Computed values

compound  space group  case  lab value  theory  remark  VBM depth below vacuum [eV]
trigonal LaY3O6  P3m1  (11-20) face, film thickness 3.7 Å  -  r2SCAN+rVV10  -  4.66
orthorhombic ordered W0.5Mo0.5Te2  Pmma  atomically thin sheet, 2L  -  r2SCAN+rVV10  -  4.90
Sn2GeSe6  -  atomically thin sheet  -  DFT (PBEsol)  -  5.78
AlIn3Se4  P1  sheet, 1 layer  -  rVV10  doubtful  5.56
monoclinic ordered Hg0.75Zn0.25Se0.5Te0.5  Cm  (010) face, film thickness 6.6 Å  -  DFT (PBEsol)  -  5.13
wurtzite HgSe  P6_3mc  (10-10) face, film thickness 15.1 Å  HgSe (F-43m): ionisation energy = 5.8 eV (photoelectric threshold)  hybrid DFT (HSE06)  -  5.71
rhombohedral ordered PbS0.75Se0.25  R-3m  (11-20) face, film thickness 4.3 Å  -  DFT (PBE)  -  4.82
AlAs  -  (110) face, film thickness 8.1 Å  AlAs (F-43m): ionisation energy = 6 eV  PBE0@PBE  -  6.14
rhombohedral InGaS3  R3c  (11-20) face, film thickness 6.4 Å  -  PBEsol+D3(BJ)  -  5.99
wurtzite GaAs  P63mc  (11-20) surface, 4.0 Å film  GaAs (F-43m): ionisation energy = 5.5 eV (sum of gap and electron affinity)  HSE06@PBE  -  5.88
orthorhombic InAl2P2As  Imm2  (100) face, film thickness 8.0 Å  -  DFT (PBEsol)  -  5.44
Hf3S5Se  R3  sheet, 3 layers  -  DFT (PBEsol)  -  6.18
ordered InSbTe2.5Se0.5  -  atomically thin sheet  -  hybrid DFT (HSE06)  doubtful  5.57
ordered W0.5Mo0.5Se1.5Te0.5  -  atomically thin sheet  -  optB86b-vdW  doubtful  5.48
orthorhombic AlBN2  Pmc2_1  (010) face, film thickness 10.1 Å  -  DFT (r2SCAN)  -  5.40
GaSe  -  atomically thin sheet  -  PBE+D3(BJ)  -  5.82
rhombohedral ordered In0.75Ga0.25N  R3m  (11-20) face, film thickness 6.9 Å  -  DFT (PBEsol)  -  5.37
w-BN  -  (11-20) face, film thickness 6.4 Å  -  DFT (PBEsol)  -  6.53
akimotoite (MgSiO3)  R-3  (0001) surface, 9.1 Å film  -  DFT (PBEsol)  -  5.20
MgO  -  (110) face, film thickness 14.9 Å  MgO (Fm-3m): ionisation energy = 6.7 eV (MIES)  HSE06@PBE  -  5.98
monoclinic ordered In0.6Ga0.4P0.6As0.4  Cm  (010) face, film thickness 8.3 Å  -  HSE06@PBE  -  5.50
Na2HCl  -  (11-20)-cut slab, around 7 Å thick, {110} surface in the parent cubic setting  -  DFT (PBEsol)  -  4.78
zinc-blende Si0.5Ge0.5  F-43m  (110) face, 7.9 Å film with H-terminated surfaces  -  SCAN  -  4.83
orthorhombic In2BAs3  Imm2  (100) face, film thickness 9.8 Å  -  RPBE  -  4.70
monoclinic WMo2S3Se3  Cm  atomically thin sheet, 1L nanosheet  -  DFT (PBE)  doubtful  5.40
wurtzite CdS  P63mc  (11-20) surface, 4.1 Å film  CdS (P63mc): ionisation energy = 7.21 eV  DFT (PBE)  -  6.14
tetragonal KAg2AsO4  I-42m  (100) face, film thickness 8.8 Å  -  r2SCAN+D4  -  5.53
rhombohedral ordered Ge0.75Sn0.25  R3m  (11-20) face, 6.4 Å film with H-terminated surfaces  -  DFT (PBE)  -  4.67
monoclinic In2S2Se  C2  (100) face, film thickness 14.8 Å  -  r2SCAN+D3(BJ)  -  6.20
Ruddlesden–Popper LiLaTiO4  -  (100) face, film thickness 5.6 Å  -  PBEsol+U  -  4.49
rhombohedral Zn2AsBr  R3m  atomically thin sheet, 1L nanosheet  -  PBE+D3(BJ)  -  4.17
monoclinic ordered SnS1.5Se0.5  Cm  atomically thin sheet, 2L  -  PBE+D3(BJ)  doubtful  6.13